Computed values

| compound | space group | case | method | remark | result |
|---|---|---|---|---|---|
| MgSn₂Se₄ | C2 | - | r²SCAN+rVV10 | - | upper bound on the polar well depth -4.9 meV atom⁻¹; energy of the nonpolar reference structure relative to the polar phase -4.9 meV atom⁻¹ |
| Sr₅Ge₃ | I4/mcm | conduction-band electrons | r²SCAN with spin–orbit coupling | The undoped crystal's own electrons and holes change the coefficient by 10 μV/K or more up to 10²⁰ per cm³ at 300 K, up to 10²¹ at 600 K and up to 10²¹ at 900 K, and the second set's often at heavier doping and lower temperature too. Those values, of which some even have their sign reversed, hang on the overlap, and on giving electrons and holes the same relaxation time. r2SCAN can close a real gap. HSE06 gives these bands no gap | peak thermoelectric power factor per relaxation time at 300 K 2.7 ×10¹⁰ W/(m K² s); peak thermoelectric power factor per relaxation time at 600 K 6.0 ×10¹⁰ W/(m K² s); peak thermoelectric power factor per relaxation time at 900 K 7.4 ×10¹⁰ W/(m K² s) |
| Pb2Bi2Se5 | P-3m1 | - | HSE06 with spin–orbit coupling | - | σa/τ (undoped, 300 K) 0.0026 ×10¹⁸ per Ω m s; σa/τ (undoped, 600 K) 0.17 ×10¹⁸ per Ω m s; σa/τ (undoped, 900 K) 0.94 ×10¹⁸ per Ω m s; c-axis electrical conductivity per relaxation time σ/τ of the undoped material at 300 K 0.00089 ×10¹⁸ per Ω m s; c-axis electrical conductivity per relaxation time σ/τ of the undoped material at 600 K 0.059 ×10¹⁸ per Ω m s; c-axis electrical conductivity per relaxation time σ/τ of the undoped material at 900 K 0.33 ×10¹⁸ per Ω m s |
| Sr₂Cu₃O₄Cl₂ | I4/mmm | - | r²SCAN | - | nearest-neighbour Cu–O distance 1.92 Å; nearest-neighbour Sr–O distance 2.60 Å; nearest-neighbour Sr–Cl distance 3.07 Å |
| AuGaSe₂ | P4₂/m | conduction-band electrons | HSE06 with spin–orbit coupling | - | thermoelectric power (TEP) at 600 K with doping of 1e+18 per cubic centimetre -580 μV/K; thermoelectric power (TEP) at 600 K with doping of 1e+19 per cubic centimetre -384 μV/K; thermoelectric power (TEP) at 600 K with doping of 1e+20 per cubic centimetre -206 μV/K; thermoelectric power (TEP) at 600 K with doping of 1e+21 per cubic centimetre -81 μV/K |
| MgSiTeO₆ | P3̄1c | - | r²SCAN | - | root-mean-square displacement of magnesium along the c axis at 298 K 0.074 Å; root mean square atomic displacement (Mg, ⊥ c, 298 K) 0.077 Å; root-mean-square displacement of silicon along the c axis at 298 K 0.065 Å; root mean square atomic displacement (Si, ⊥ c, 298 K) 0.054 Å; root-mean-square displacement of tellurium along the c axis at 298 K 0.060 Å; root mean square atomic displacement (Te, ⊥ c, 298 K) 0.047 Å |
| KBPO₄F | Cc | - | r²SCAN | signs depend on the cell's orientation | electro-optic coefficient r33 -0.29 pm/V; electro-optic coefficient r51 0.21 pm/V; electro-optic coefficient r23 0.19 pm/V; electro-optic coefficient r13 -0.14 pm/V |
| CaRh2P2 | I4/mmm | - | r²SCAN | - | average second-order on-site IFC of Ca atoms 95 N/m; average second-order on-site IFC of Rh atoms 152 N/m; average second-order on-site IFC of P atoms 154 N/m |